Mo(110)-(2×1)-O (θ = 1/2, 3-fold hollow sites), surface Mo atom (bonded to O and 10 Mo, and to C and O of the adsorbate; 1.1 Å below the adsorbate-free surface's top heavy atom; one of 3 alike) beside intact adsorbed tricarbonyl(1,3-cyclohexadiene)ruthenium, surface concentration Γ = 0.89 nm⁻² by r²SCAN on r²SCAN+rVV10 geometries (remark: a bond of the surface opens) -> Bader charge of Mo (ground state) 0.61 e, Bader charge of Mo (with the core hole, counting its charge) 0.17 e, range of the initial-state Mo 3d5/2 shifts over the like atoms (highest less lowest) 0.19 eV
Pd2Si (space group P-62m), Mo on Pd's site, the lowest of the inequivalent sites by r²SCAN -> Bader charge of Mo 0.65 e, magnetic moment of Mo 0 μB, relaxation volume 1.4 Å³, shortest Mo-Si distance 2.60 Å, shortest Mo-Pd distance 2.82 Å
tantalum diboride (TaB2) (space group P6/mmm, No. 191), Mo incorporated on the Ta sublattice by r²SCAN -> Bader charge of Mo 0.92 e, magnetic moment of Mo 0 μB, relaxation volume -0.3 Å³, shortest Mo-B distance 2.32 Å